formula & symmetry & system & functional & remark & substitutional energy [eV] \\
\hline
Sc3AlN4 & Cmmm & S substituting for N (next to 1 Al and 5 Sc), 1 in 16 & SevenNet-l3i5 (machine-learned potential) & - & 1.18 \\
HfZr3C4 & Cmmm & Mo substituting for Hf, under -2.4% of biaxial strain in the (110) plane, 1 in 4 & DFT (PBEsol) & - & 1.79 \\
fcc iridium & Fm-3m & substitutional Fe atom (Fe_Ir), substituted fraction x = 1/27 & PET-OMat-S (machine-learned potential) & - & -0.19 \\
In₂CS & P3m1 & In-site Si (Si_In) (4-fold site), +1% biaxial strain in the (0001) plane (indexed on the ordered cell), 1 in 18 & SevenNet-0 (machine-learned potential) & - & -0.32 \\
rhombohedral antimony(III) iodide & R-3 & Sb-site Si (Si_Sb), doped at 1 in 8, biaxially strained by -0.5% in the (0001) plane & PBE+D3(BJ) & - & 1.05 \\
GeSi₂C₂Sn & P3m1 & C-site B (B_C) (next to 4 Si), substituted fraction x = 1/8 & DFT-LDA & doubtful: it includes the strain energy of another functional's geometry & -0.95 \\
sodium niobium oxide & R3c & Na-site Li (Li_Na), substituted fraction x = 1/8 & PET-MAD-S 1.6 (machine-learned potential) & - & -0.03 \\
In₂Ga₂SSe₃ & P3m1 & Ga-site Ge (Ge_Ga) (next to 1 Ga and 3 Se), substituted fraction x = 1/8 & PET-OMat-S+D3(BJ) (machine-learned potential) & - & 1.10 \\
NbWSTe₃ & P3m1 & Te-site As (As_Te) (site 3 of 3), substituted fraction x = 1/12 & r2SCAN+rVV10 & - & 0.58 \\
antiperovskite MgCNi₃ & - & C-site P (P_C), substituted fraction x = 1/8 & PET-OMAD-S (machine-learned potential) & - & -0.54 \\
Cs₂LiCl₃ & P2₁/m & Cl-site Te (Te_Cl) (7-fold site), substituted fraction x = 1/12 & DFT (PBE) & - & 3.48 \\
Ge3Si3N8 & R3 & C substituting for N (next to 3 Si), 1 in 16 & SevenNet-l3i5+D3(BJ) (machine-learned potential) & - & 2.88 \\
TiRuO₄ & Cmmm & Ti-site In (In_Ti), substituted fraction x = 1/4 & PET-OMat-S (machine-learned potential) & - & 4.77 \\
niobium(II) oxide & Pm-3m & O-site B (B_O), substituted fraction x = 1/12 & SevenNet-0 (machine-learned potential) & - & 6.00 \\
ordered Ga₀.₅Al₀.₅N & Pmc2₁ & Al-site Zn (Zn_Al), substituted fraction x = 1/8 & SevenNet-0 (machine-learned potential) & - & 3.62 \\
ordered Sn₀.₇₅Ge₀.₂₅O₂ & Cmmm & Sn-site Sb (Sb_Sn) (site 1 of 2), substituted fraction x = 1/6 & DFT (PBEsol) & doubtful & 1.32 \\
rock-salt tantalum monocarbide & Fm-3m & C-site P (P_C), substituted fraction x = 1/16 & DFT (PBEsol) & - & 1.82 \\
Bi₅SbSe₆ & P3m1 & Bi-site Sn (Sn_Bi) (site 3 of 5), substituted fraction x = 1/15 & vdW-DF-cx & doubtful: it includes the strain energy of another functional's geometry & -0.22 \\
NaLiAl₂O₄ & Pc & Li-site Mg (Mg_Li), substituted fraction x = 1/4 & PBE+D3 & doubtful: it includes the strain energy of another functional's geometry & 1.57 \\
CdO & Fm-3m & Cl substituting for O, 1 in 16 & SCAN & doubtful: it includes the strain energy of another functional's geometry & 1.87 \\
ordered Mg₀.₆₂₅Hg₀.₃₇₅ & P6₃/mcm & Hg-site Ga (Ga_Hg), substituted fraction x = 1/12 & DFT (PBE) & doubtful & 0.15 \\
Hf2MoSiC4 & P3m1 & Ta substituting for Hf (site 1 of 2), 1 in 8 & PET-OMat-S (machine-learned potential) & - & 0.46 \\
Cs2KAgF6 & Fm-3m & Ba substituting for K, 1 in 4 & PET-OMat-S (machine-learned potential) & - & -4.14 \\
Nb₂TaCN₂ & I4mm & N-site P (P_N) (next to 2 Nb and 4 Ta), substituted fraction x = 1/10 & DFT (r2SCAN) & - & 2.55 \\
ordered Hf₀.₅Zr₀.₅N & Pm & N-site B (B_N) (site 1 of 6), substituted fraction x = 1/12 & DFT (PBEsol) & - & 2.31 \\
MoPO₅ & P4/n & P-site Sn (Sn_P), substituted fraction x = 1/4 & revPBE & doubtful: it includes the strain energy of another functional's geometry & 3.37 \\
kesterite copper zinc tin sulfide & - & Sn-site Nb (Nb_Sn), substituted fraction x = 1/4 & DFT (PBEsol) & - & -0.46 \\
Ba₂NbTiO₆ & P4/mmm & Ba-site K (K_Ba), substituted fraction x = 1/6 & SevenNet-l3i5 (machine-learned potential) & - & 1.40 \\
ordered Ta₀.₅Nb₀.₅Co₃ & P4/mmm & Ta-site Hf (Hf_Ta), substituted fraction x = 1/4 & DFT (PBEsol) & - & 0.02 \\
titanium orthosilicate & Cmmm & Si-site Ag (Ag_Si), substituted fraction x = 1/4 & DFT (PBEsol) & - & 9.22 \\
ordered Ta₀.₆Nb₀.₄ & C2/m & Ta-site Hf (Hf_Ta) (site 2 of 2), substituted fraction x = 1/15 & PET-OMat-S (machine-learned potential) & - & 0.30 \\
MgY2C2 & P-6m2 & Au substituting for Mg, 1 in 7 & MACE-MPA-0 (machine-learned potential) & - & -0.27 \\